Formula & Symmetry & Case & Method & Remark & Result & experiment \\
\hline
hafnium zirconate & I4$_{1}$/a & neutral vacant Zr site, relative to the pure elements, supercell of 24 atoms & DFT-PBE & - & defect formation energy 15.83 eV & - \\
magnesium metasilicate & C2/m & N dopant on an O site (site 3 of 3), 1/18 substitution & HSE06@PBE & - & calculated energy gap between occupied and unoccupied states 2.676 eV; net spin magnetic moment per cell 1 Bohr magnetons; maximum local spin moment 0.279 Bohr magnetons & - \\
ZrMoN$_{2}$ & P-6m2 & - & DFT-PBEsol & - & E$_{form}$ -1.07 eV/atom & - \\
Nb$_{3}$TiN$_{4}$ & P-6m2 & - & DFT-r2SCAN & - & mean density of states in a window of roughly ±0.4 eV centred on E$_{F}$ 0.340 states/eV per atom & - \\
HfTiZrSe$_{4}$Te$_{2}$ & Cm & - & r2SCAN+D3(BJ) & - & mean density of states in a window of roughly ±0.4 eV centred on E$_{F}$ 0.200 states/eV per atom; mixing energy relative to Hf$_{2}$ZrSe$_{4}$Te$_{2}$ and Ti$_{2}$ZrSe$_{4}$Te$_{2}$ in the C2/m structure 5.173 meV per atom & - \\
TiSn3S7Se & - & neutral Se-on-S antisite (site 3 of 5) in a sheet, 36-atom cell & HSE03 & - & E$_{vac}$ − E$_{CBM}$ 5.77 eV & - \\
RhAl$_{3}$(111) surface & Pm-3m & 11.1 Å thick & DFT-PBE & - & work function Φ 4.38 eV & - \\
hafnium titanate & C2/m & neutral vacant O site (site 1 of 4), cell size N$_{atoms}$ = 36 & DFT-PBE & - & calculated largest energy gap near the Fermi level 2.597 eV; calculated energy gap between occupied and unoccupied states 0.606 eV & HfTiO4 (orthorhombic, Pbcn): optical gap = 3.42 eV (film, as deposited, indirect allowed transition, XPS Hf:Ti 0.48:0.52, optical absorption) \\
zinc tin diarsenide & P3m1 & neutral vacant Zn site, cell size N$_{atoms}$ = 36 & DFT-PBE & - & mean radial displacement of the defect's first coordination shell (positive outward) -0.169 Å; maximum atomic displacement in the host lattice 0.169 Å & - \\
elemental silicon(001) surface & - & film thickness: 9.6 Å, termination: H & HSEsol & - & calculated direct band gap 1.939 eV & bulk Si (Fd-3m): smallest direct gap = 3.4 eV (300 K) \\
cuprite (red copper oxide) & - & - & DFT-PBEsol & - & lattice parameter along the a axis 4.222 Å & a = 4.26 Å (cubic) \\
BaNbO$_{3}$ & P6$_{3}$/mmc & Cs dopant on a Ba site (site 1 of 2), 1/6 substitution & DFT (LDA) & - & mean density of states in a window of roughly ±0.4 eV centred on E$_{F}$ 0.242 states/eV per atom & - \\
Ta$_{2}$NbGe$_{6}$ & C222 & - & DFT (LDA) & - & mean density of states in a window of roughly ±0.2 eV centred on E$_{F}$ 0.390 states/eV per atom & - \\
titanium(III) nitride(11-20) surface & P-6m2 & 10.1 Å thick & DFT-PBEsol & - & calculated bandgap 0.00 eV & bulk TiN (rock-salt (B1), Fm-3m): band gap = 0 eV (a metal, no gap) \\
platinum diantimonide(11-20) surface & P-3m1 & 7.9 Å thick & DFT-PBE & - & mean density of states in a window of roughly ±0.2 eV centred on E$_{F}$ 0.637 states/eV per atom & - \\
PdNiSi$_{2}$(100) surface & Pmn2$_{1}$ & 6.8 Å thick & DFT-PBE & doubtful: it includes the strain energy of another functional's geometry & E$_{surf}$ 1.56 J/m2 & - \\